First-principles data

orthorhombic Li3VS2Se2 in Cmm2, #35 / HSE06 (remark: doubtful) / harmonic mean of the directional hole effective masses 1.562 mₑ
ScCuSe2 in Pnma / PBEsol / harmonic mean of the directional hole effective masses 0.285 mₑ / modulus of rigidity (Hill average) 34.74 GPa / aggregate Young's modulus Y (VRH) 89.10 GPa / Hill-averaged Poisson ratio 0.282 / longitudinal wave velocity of the polycrystalline aggregate 4.544 km/s
tetragonal Mg2HgZnSe4 in I-42m, #121 / PBEsol / harmonic mean of the directional hole effective masses 0.279 mₑ / modulus of rigidity (Hill average) 17.18 GPa / aggregate Young's modulus Y (VRH) 46.44 GPa / elastic tensor component C11 66.38 GPa / elastic tensor component C12 46.44 GPa
trigonal Ca3SSe2 in P-3m1, #164 / LDA / harmonic mean of the directional hole effective masses 0.426 mₑ
NaGaSbH in P3m1 / vdW-DF2 / harmonic mean of the directional hole effective masses 0.069 mₑ
triclinic Al2SeSI2 in P-1, #2 / LDA (remark: doubtful: it relaxed to a cell whose proportions differ from the given one's by over 8%) / harmonic mean of the directional hole effective masses 0.728 mₑ / modulus of rigidity (Hill average) 7.99 GPa / aggregate Young's modulus Y (VRH) 20.58 GPa / Hill-averaged Poisson ratio 0.287
monoclinic BaSrCaS3 in C2/m, #12 / PBEsol / harmonic mean of the directional hole effective masses 0.518 mₑ / modulus of rigidity (Hill average) 31.51 GPa / aggregate Young's modulus Y (VRH) 78.71 GPa / highest phonon frequency at q = 0 for the cell used in the calculation 282.2 1/cm / mixing energy relative to Ba2CaS3 and Sr2CaS3 in the P-3m1 structure 13.26 meV per atom / Hill-averaged Poisson ratio 0.249
monoclinic ZrTeS4 in P2/m, #10 / rVV10 (remark: doubtful) / harmonic mean of the directional hole effective masses 0.215 mₑ
BiN2F5 in Immm / TASK (remark: doubtful) / harmonic mean of the directional hole effective masses 9.156 mₑ
rhombohedral In2Sc3N5 in R3m, #160 / PBEsol / harmonic mean of the directional hole effective masses 0.786 mₑ
tetragonal CuHg2GaS4 in I-4, #82 / HSE06 / harmonic mean of the directional hole effective masses 0.296 mₑ
La3CuO6 in P2/m / r2SCAN+D3(BJ) / harmonic mean of the directional hole effective masses 2.563 mₑ
trigonal CsGaSbH in P3m1, #156 / LDA / harmonic mean of the directional hole effective masses 0.104 mₑ / modulus of rigidity (Hill average) 18.56 GPa / aggregate Young's modulus Y (VRH) 46.41 GPa / elastic tensor component C11 73.57 GPa / elastic tensor component C12 21.57 GPa
orthorhombic Sc5GaN6 in Pmmm, #47 / PBEsol (remark: doubtful: the gap is so narrow that the bands may be inverted) / harmonic mean of the directional hole effective masses 0.327 mₑ
Ga2SeTe2 in Imm2 / HLE17 / harmonic mean of the directional hole effective masses 1.286 mₑ
CsRbCaFI3 in Imm2 / MS-B86bl / harmonic mean of the directional hole effective masses 1.309 mₑ
In3AlSe6 in Cm / r2SCAN+D4 / harmonic mean of the directional hole effective masses 0.813 mₑ
triclinic AgTeS in P1, #1 / OFR2 / harmonic mean of the directional hole effective masses 0.847 mₑ
monoclinic Zn2C3 in C2/m, #12 / PBEsol / harmonic mean of the directional hole effective masses 0.514 mₑ
monoclinic CdThBr6 in C2/m, #12 / HSE06+D3(BJ) (remark: doubtful) / harmonic mean of the directional hole effective masses 1.068 mₑ
GaAl4Sb5 in I-4m2 / TASK / harmonic mean of the directional hole effective masses 0.199 mₑ
AlInGaAsP2 in C2221 / r2SCAN / harmonic mean of the directional hole effective masses 0.262 mₑ / highest phonon frequency at q = 0 for the cell used in the calculation 425.6 1/cm / mixing energy relative to In2GaAsP2 and Al2GaAsP2 in the I-4m2 structure -0.187 meV per atom
monoclinic Ga2AlB2Sb5 in Cm, #8 / MS-PBEl (remark: doubtful: the gap is so narrow that the bands may be inverted) / harmonic mean of the directional hole effective masses 0.247 mₑ
monoclinic Mg2Ge2AsP3 in C2, #5 / r2SCAN / harmonic mean of the directional hole effective masses 0.284 mₑ / modulus of rigidity (Hill average) 33.80 GPa / aggregate Young's modulus Y (VRH) 87.14 GPa / highest phonon frequency at q = 0 for the cell used in the calculation 383.9 1/cm / mixing energy relative to MgGeP2 and MgGeAs2 in the I-42d structure 2.484 meV per atom / Hill-averaged Poisson ratio 0.289